{"formula": "BaSbTe3", "sg": "P212121", "xc": "r²SCAN+rVV10", "average volume of barium atoms by Bader partitioning [Å^3]": 27.5, "average volume of antimony atoms by Bader partitioning [Å^3]": 27.2, "average volume of tellurium atoms by Bader partitioning [Å^3]": 41.0}
{"formula": "Ca3Ag2Au4", "sg": "C2/m", "xc": "r2SCAN", "colour parameter L*": 82, "a* value": -3, "b*": 3, "chroma C*": 4}
{"formula": "YbAuCd", "sg": "Pnma", "xc": "r2SCAN", "PDOS(EF) of ytterbium 5d orbitals per eV per atom of Yb": 0.54, "PDOS(EF) of ytterbium 4f orbitals per eV per atom of Yb": 1.02, "PDOS(EF) of gold 5d orbitals per eV per atom of Au": 0.049, "PDOS(EF) of cadmium 4d orbitals per eV per atom of Cd": 0.006}
{"formula": "C10H6N2O6Re2", "sg": "P21/m", "xc": "r²SCAN+rVV10 shifted to the HSE06 gap", "optical absorption edge at 1 μm⁻¹ (direct transitions only) [eV]": 2.86, "calculated absorption onset energy minus bandgap [eV]": 0.02, "optical absorption edge at 10 μm⁻¹ (direct transitions only) [eV]": 3.15, "direct contribution to the absorption coefficient at 589 nm [per μm]": 0.00, "photovoltaic efficiency limit of a 0.5 μm film from direct optical transitions [%]": 5.0}